Calculated properties

When In2SiGeS6 [Cm] is calculated with SG4 (remark: doubtful: it includes the strain energy of another functional's geometry), the energy of mixing from InGeS3 and InSiS3 in the C2/m structure is 1.026 meV/atom.